Simulation summary

compound  system  theory  remark  lowest principal value of the elastic dipole tensor for q = +2, E_F = E_VBM (positive = expansive) [eV]  middle eigenvalue of the elastic dipole tensor, charge state +2, E_F at the valence band maximum (positive for lattice expansion) [eV]  highest elastic dipole principal value for the defect with charge +2, Fermi level at the top of the valence band (expansion positive) [eV]
theta-alumina  complex of a N dopant on an O site and a N dopant on an O site, lowest-energy configuration for each charge state  r2SCAN meta-GGA  not checked against measurements  -1.4  13.0  17.5